DFT results

Crystal & Space group & Theory & Volume [Å³/atom] \\
\hline
WGe2 & Pnma & r2SCANh & 15.6 \\